Q: What does r²SCAN give for Ba$_2$Au$_3$InSn$_4$ in P-4m2, no. 115?
A: The intraband plasma frequency is 3.94 eV, the square root of the mean-square Fermi velocity is 6.70 ×10⁵ m/s, the ρ·λ is 23.0 ×10⁻¹⁶ Ω m², the lowest plasma frequency ω$_p$ is 2.52 eV, the largest principal plasma frequency is 4.49 eV and the ρλ product along the best axis is 18.2 ×10⁻¹⁶ Ω m².

Task: estimate the r²SCAN+rVV10 result for YZrBi in P4/nmm.
Answer: saturation magnetization 0.075 T and electron spin polarisation at ε$_F$ -27 %

Task: estimate the r²SCAN+rVV10 result for the 155Gd nuclear gamma resonance (NGR) spectrum of GdHCl$_2$ in P6$_3$/mmc, no. 194.
Answer: Gd isomer shift relative to the SmPd$_3$ source 0.60 mm/s, eQV_zz(Gd) 5.63 mm/s, gadolinium electric field gradient (V$_{zz}$) 12.8 ×10²¹ V/m² and gadolinium electric field gradient (EFG) asymmetry parameter 0.00

Q: What does r²SCAN give for Y3Mg2Pt3 in P63/mcm?
A: The imaginary part of the interband dielectric function at 0.5 eV is 74, the imaginary part of the interband dielectric function at 0.75 eV is 53, the imaginary part of the interband dielectric function at 1 eV is 44, the imaginary part of the interband dielectric function at 1.25 eV is 36, the imaginary part of the interband dielectric function at 1.5 eV is 26 and the imaginary part of the interband dielectric function at 2 eV is 15.